BaPt2Au3 (space group P6/mmm, No. 191), neutral Pt vacancy defect, periodic cell with 36 atoms
functional: DFT-r2SCAN
density of states N(E) averaged over approximately E_F ± 0.4 eV: 0.366 states/eV per atom

Fr2AgGaF6 (space group Fm-3m, No. 225), Pb substituting for Ga, sublattice concentration 1/4
functional: DFT-PBEsol
remark: doubtful: the moment doesn't fit the electron count, so bands are partly filled on this k-mesh
net spin magnetic moment per cell: 0.738 Bohr magnetons
maximum spin magnetic moment on a single atom: 0.108 Bohr magnetons

D022 vanadium trialuminide (space group I4/mmm, No. 139), Pd substituting for Al (site 1 of 2), sublattice concentration 1/27
functional: DFT-PBEsol
substitution energy E_sub: 0.11 eV

V2AlN (space group P63/mmc)
functional: PBEsol+DMFT
largest screened d-shell local moment in the paramagnetic phase: 0.242 Bohr magnetons
largest instantaneous d-shell moment m_inst: 1.839 Bohr magnetons
effective mass enhancement: 1.329

dicalcium stannate (space group Pbam, No. 55), vanadium substituting for Ca, sublattice concentration 1/8
functional: DFT (LDA)
substitution energy E_sub: 3.78 eV

stannite Cu2ZnSiTe4 (space group I-42m, No. 121), Nb substituting for Zn, sublattice concentration 1/4
functional: DFT-r2SCAN
remark: doubtful: the moment doesn't fit the electron count, so bands are partly filled on this k-mesh
net spin magnetic moment per cell: 1.148 Bohr magnetons
maximum spin magnetic moment on a single atom: 0.962 Bohr magnetons

Hf2Ge (space group I4/mcm, No. 140), Si substituting for Ge, sublattice concentration 1/8
functional: DFT-PBEsol
substitution energy E_sub: -0.23 eV

Ti5Si3O (space group P63/mcm, No. 193), Zr substituting for Ti (8-fold site), x_Zr = 10%
functional: DFT (LDA)
density of states N(E) averaged over approximately E_F ± 0.4 eV: 0.576 states/eV per atom